r²SCAN gives a Zn atom (bonded to 5 O; to 4 O without the defect; 2.74 Å from the defect) at interstitial H (charge -1; as a hydroxyl; nearest metals Ga at 2.5 Å, Zn at 2.7 Å, In at 3.0 Å, In at 3.2 Å and Zn at 3.6 Å) in InGaZnO$_{4}$ in the amorphous state (remark: such values missed their lab check; a learned potential made the glass; metals trap two of the electrons, and in HSE06 such forms are almost never as stable as charge +1; includes a lasting rearrangement of the glass) a ⁶⁷Zn C_Q of 20.1 MHz and a η (EFG) of 0.43.